## a free-standing (211) film of 5 cation layers cut from antipolar orthorhombic (Pbca) HfO2, indexed on a 10.0 × 5.2 × 5.0 Å cell, bare
r²SCAN+rVV10 results
remark: not checked against measurements
surface energy (mean of both faces): 1.6 J/m²
energy relative to the bulk monoclinic (P21/c) phase: 481.6 meV per cation
energy of the crystal that it was cut from relative to the bulk monoclinic (P21/c) phase: 24.0 meV per cation
magnitude of the difference between its faces' vacuum levels: 0.00 eV

## m-ZrO$_2$ (100) slab in vacuum (P21/c, 6 cation layers), 2 NH$_3$ adsorbed on each surface per 28 Å² cell
HSE06 on r²SCAN+rVV10 geometries results
remark: not checked against measurements
surface energy (mean of both faces, relative to the crystal and free NH3 at 0 K): 0.6 J/m²
energy relative to the bulk monoclinic (P21/c) phase and free NH3 at 0 K: 164.6 meV per cation
energy change from the bare film (per NH3 taken up, negative if favorable): -0.910 eV

## a free-standing (001) film of 4 cation layers cut from tetragonal (P42/nmc) Hf0.5Zr0.5O2, indexed on a 3.6 × 3.6 × 5.2 Å cell, Hf and Zr in alternate planes, with 2 H2O taken up on each face per 26 Å² cell
LDA on r²SCAN+rVV10 geometries results
remark: the same calculation in r2SCAN+rVV10 missed its lab check; it may have no barrier to the lower form; only metastable
surface energy (mean of both faces, relative to the crystal and free H2O at 0 K): -0.5 J/m²
energy change from the bare film (per H2O taken up, negative if favorable): -1.774 eV

## ZrSi2 (space group Cmcm), (131) surface, outer planes as cut: Si2/ZrSi/Si/Zr at depths of 0.0/0.2/2.1/2.2 Å, axes: 3.7 × 14.8 × 3.7 Å
r²SCAN+rVV10//rev-vdW-DF2 results
remark: not checked against measurements
surface energy (at mid-range chemical potentials): 2.3 J/m²